Simulation summary

* SnSi5N8 (Pm): hybrid DFT (HSE06) density 3.914 g/cm3, mean NN distance 1.745 Å, cell length a 7.714 Å, lattice parameter b 2.981 Å, lattice constant c 7.843 Å, interaxial angle β in the conventional cell 119.2 deg
* Cu4In2SnBi (Pmm2): DFT (r2SCAN) density 8.819 g/cm3, mean NN distance 2.608 Å, cell length a 4.163 Å, lattice parameter b 5.057 Å, lattice constant c 7.258 Å, mean interatomic distance between tin and its 6 nearest neighbouring atoms 2.702 Å
* CsKCuBrCl6 (I-4m2): DFT (r2SCAN) density 2.953 g/cm3, mean NN distance 2.563 Å, cell length a 7.511 Å, lattice constant c 10.53 Å, mean interatomic distance between cesium and its 12 nearest neighbouring atoms 3.767 Å, mean interatomic distance between potassium and its 12 nearest neighbouring atoms 3.767 Å
* MgYPd5AsP (P4mm): DFT (r2SCAN) density 8.466 g/cm3, mean NN distance 2.558 Å, cell length a 4.143 Å, lattice constant c 8.586 Å, mean interatomic distance between phosphorus and its 5 nearest neighbouring atoms 2.347 Å, mean interatomic distance between arsenic and its 5 nearest neighbouring atoms 2.437 Å